{"compound": "Ni2FeAsO6", "space_group": "R3", "system": "temperature: 600 K", "method": "r²SCAN+U", "a-axis lattice thermal conductivity [W/m·K]": 6.7, "lattice thermal conductivity along the b axis [W/m·K]": 6.7, "phonon thermal conductivity parallel to c [W/m·K]": 6.5}
{"compound": "RuBi4I2", "space_group": "I4/m", "system": "at 300 K", "method": "r²SCAN+rVV10", "phonon thermal conductivity [W/m·K]": 0.92, "isotopically pure lattice thermal conductivity [W/m·K]": 0.93, "κ_lat (grain size 100 nm) [W/m·K]": 0.71, "lattice thermal diffusivity [mm²/s]": 0.78, "constant-volume volumetric heat capacity ρc_v [MJ/(m³ K)]": 1.18, "heat-capacity-weighted anharmonic linewidth-to-frequency ratio in percent": 2.7}
{"compound": "SrMo2O4(AsO4)2", "space_group": "P21/c", "system": "temperature: 600 K", "method": "r²SCAN", "a-axis lattice thermal conductivity [W/m·K]": 1.6, "lattice thermal conductivity along the b axis [W/m·K]": 0.79, "phonon thermal conductivity parallel to c [W/m·K]": 1.0}
{"compound": "CaRuO4", "space_group": "Pbcn", "system": "temperature: 300 K", "method": "r²SCAN", "a-axis lattice thermal conductivity [W/m·K]": 2.4, "lattice thermal conductivity along the b axis [W/m·K]": 1.8, "phonon thermal conductivity parallel to c [W/m·K]": 3.3}
{"compound": "CrCl2", "space_group": "Pnnm", "system": "at 300 K", "method": "r²SCAN+U", "a-axis lattice thermal conductivity [W/m·K]": 0.71, "lattice thermal conductivity along the b axis [W/m·K]": 0.75, "phonon thermal conductivity parallel to c [W/m·K]": 5.3}
{"compound": "CaLaNS", "space_group": "R3m", "system": "temperature: 600 K", "method": "r²SCAN", "a-axis lattice thermal conductivity [W/m·K]": 2.6, "lattice thermal conductivity along the b axis [W/m·K]": 2.6, "phonon thermal conductivity parallel to c [W/m·K]": 2.2}
{"compound": "Nd2MoO6", "space_group": "I41/acd", "system": "temperature: 600 K", "method": "r²SCAN", "phonon thermal conductivity [W/m·K]": 1.9, "isotopically pure lattice thermal conductivity [W/m·K]": 1.9, "κ_lat (grain size 100 nm) [W/m·K]": 1.8, "lattice thermal diffusivity [mm²/s]": 0.72, "constant-volume volumetric heat capacity ρc_v [MJ/(m³ K)]": 2.69, "heat-capacity-weighted anharmonic linewidth-to-frequency ratio in percent": 6.4}
{"compound": "GdAlO3 perovskite", "space_group": "Pnma", "system": "at 600 K", "method": "r²SCAN", "phonon thermal conductivity [W/m·K]": 5.0, "isotopically pure lattice thermal conductivity [W/m·K]": 5.1, "κ_lat (grain size 100 nm) [W/m·K]": 3.9, "lattice thermal diffusivity [mm²/s]": 1.4, "constant-volume volumetric heat capacity ρc_v [MJ/(m³ K)]": 3.67, "heat-capacity-weighted anharmonic linewidth-to-frequency ratio in percent": 3.9}
{"compound": "delafossite AgCrO2", "space_group": "R-3m", "system": "at 300 K", "method": "r²SCAN+U", "a-axis lattice thermal conductivity [W/m·K]": 57, "lattice thermal conductivity along the b axis [W/m·K]": 57, "phonon thermal conductivity parallel to c [W/m·K]": 42}
{"compound": "La2CuN2F2", "space_group": "I4/mmm", "system": "temperature: 600 K", "method": "r²SCAN", "remark": "metallic, and in good metals electrons carry most of the heat; the lattice part leaves out scattering by electrons, so may be too high", "phonon thermal conductivity [W/m·K]": 2.7, "isotopically pure lattice thermal conductivity [W/m·K]": 2.7, "κ_lat (grain size 100 nm) [W/m·K]": 2.3, "lattice thermal diffusivity [mm²/s]": 1.0, "constant-volume volumetric heat capacity ρc_v [MJ/(m³ K)]": 2.69, "heat-capacity-weighted anharmonic linewidth-to-frequency ratio in percent": 7.1}
{"compound": "Sr2OTe", "space_group": "P4/nmm", "system": "temperature: 300 K", "method": "r²SCAN+rVV10", "phonon thermal conductivity [W/m·K]": 4.6, "isotopically pure lattice thermal conductivity [W/m·K]": 4.7, "κ_lat (grain size 100 nm) [W/m·K]": 3.5, "lattice thermal diffusivity [mm²/s]": 3.2, "constant-volume volumetric heat capacity ρc_v [MJ/(m³ K)]": 1.44, "heat-capacity-weighted anharmonic linewidth-to-frequency ratio in percent": 2.0}
{"compound": "NaPrTe2", "space_group": "Fd-3m", "system": "temperature: 300 K", "method": "r²SCAN+rVV10", "phonon thermal conductivity [W/m·K]": 1.8, "isotopically pure lattice thermal conductivity [W/m·K]": 1.8, "κ_lat (grain size 100 nm) [W/m·K]": 1.1, "lattice thermal diffusivity [mm²/s]": 1.5, "constant-volume volumetric heat capacity ρc_v [MJ/(m³ K)]": 1.22, "heat-capacity-weighted anharmonic linewidth-to-frequency ratio in percent": 2.7}